First-principles data

Formula & System & Theory & Remark & Change in the electron barrier on polarization switching (pointing away from the electrode minus toward it) [eV] \\
\hline
a shorted capacitor of polar (Pca21) Hf0.5Zr0.5O2 (001) between Ti-ended TiN(111) electrodes & 8 cation planes thick, ordered alloy, rock-salt TiN strained to fit the film, abrupt single-domain model, polarization counted from cubic fluorite, with Nb in place of all the outermost cations and 1/2 O added for each outermost cation at its top interface, at the top electrode & TASK on r²SCAN+rVV10 geometries & the same calculation in r2SCAN+rVV10 missed its lab check; includes any change in the interface's bonding & 0.29 \\
FE PbZr0.5Ti0.5O3 (tetragonal, P4mm, (001) orientation) contacted on both sides by TiC(001) electrodes shorted together & 16 cation planes thick, ending in (Zr,Ti)O2 below and PbO above, ordered alloy, rock-salt TiC strained to fit the film, abrupt single-domain model, at the bottom electrode & PBEsol with a finer k-mesh on r²SCAN+rVV10 geometries & the same calculation in r2SCAN+rVV10 missed its lab check; the electrode is strained by up to 7.7%; carriers spilled into the film in r2SCAN+rVV10, so barriers and fields reflect a pinned band edge, not the interface; includes any change in the interface's bonding & 0.92 \\
zero-bias junction of w-Al0.67Sc0.33N(0001) with Ti-terminated TiN(111) on both sides & 8 cation planes thick, ordered alloy with zigzag chains of the rarer cation, rock-salt TiN strained to fit the film, abrupt single-domain model, with Ta in place of the metal of the electrode's first plane at its top interface, at the bottom electrode & LDA on r²SCAN+rVV10 geometries & the same calculation in r2SCAN+rVV10 missed its lab check; the electrode is strained by up to 5.6%; an electrode reconstructed; includes any change in the interface's bonding & -0.91 \\
shorted MIM capacitor with a wurtzite Al0.67Sc0.33N(0001) dielectric and Mo(110) electrodes & 8 cation planes thick, ordered alloy with zigzag chains of the rarer cation, bcc Mo strained to fit the film, abrupt single-domain model, with Hf in place of all the outermost cations at its top interface, at the bottom electrode & RPBE on r²SCAN+rVV10 geometries & the same calculation in r2SCAN+rVV10 missed its lab check; includes any change in the interface's bonding & -0.52 \\
a shorted capacitor of polar (Pca21) ZrO2 (001) between Mo(110) electrodes & 8 cation planes thick, bcc Mo strained to fit the film, abrupt single-domain model, polarization counted from cubic fluorite, with 1/2 O removed and 1/2 N added for each outermost cation at its top interface, at the bottom electrode & PBEsol with a finer k-mesh on r²SCAN+rVV10 geometries & the same calculation in r2SCAN+rVV10 missed its lab check; includes any change in the interface's bonding & -0.03 \\
polar Pca2_1 Hf0.5Zr0.5O2(001) slab between the (110) faces of two tungsten electrodes shorted together & 8 cation planes thick, ordered alloy, bcc W strained to fit the film, abrupt single-domain model, polarization counted from cubic fluorite, with Ru in place of the metal of the electrode's first plane at its top interface, at the top electrode & spin-polarized r²SCAN+rVV10 on geometries relaxed without spin & the same calculation in r2SCAN+rVV10 missed its lab check; an electrode reconstructed; includes any change in the interface's bonding & -0.53 \\
polar Pca2_1 Hf0.5Zr0.5O2(001) slab between the (110) faces of two molybdenum electrodes shorted together & 8 cation planes thick, ordered alloy, bcc Mo strained to fit the film, abrupt single-domain model, polarization counted from cubic fluorite, with 1 O added for each outermost cation at its top interface, at the bottom electrode & PBEsol with a finer k-mesh on r²SCAN+rVV10 geometries & the same calculation in r2SCAN+rVV10 missed its lab check; includes any change in the interface's bonding & 0.08 \\
polar Pca2_1 Hf0.5Zr0.5O2(111) slab between the (0001) faces of two ruthenium electrodes shorted together & 6 cation planes thick, ordered alloy, hcp Ru strained to fit the film, abrupt single-domain model, polarization counted from cubic fluorite, with Zn in place of all the outermost cations and 1 O removed for each outermost cation at its top interface, at the bottom electrode & PBEsol on r²SCAN+rVV10 geometries & the same calculation in r2SCAN+rVV10 missed its lab check; includes any change in the interface's bonding & -0.10 \\
a shorted capacitor of polar (Pca21) HfO2 (001) between Ti-ended TiN(111) electrodes & 10 cation planes thick, rock-salt TiN strained to fit the film, abrupt single-domain model, polarization counted from cubic fluorite & PBEsol on r²SCAN+rVV10 geometries & the same calculation in r2SCAN+rVV10 missed its lab check; includes any change in the interface's bonding & -0.09 \\